DFT results

low-density amorphous InGaZnO₄ (5.53 g/cm³), Zn atom (bonded to 4 O; 3.61 Å from the defect) at interstitial H (charge -1; as H on metal; nearest metals Zn at 1.7 Å, Zn at 1.9 Å, Zn at 2.1 Å, Ga at 2.7 Å and Zn at 2.7 Å) by LAK on r2SCAN geometries (remark: such values missed their lab check; a learned potential made the glass; usually not the lowest form at this charge) → quadrupole coupling C_Q of ⁶⁷Zn 30.8 MHz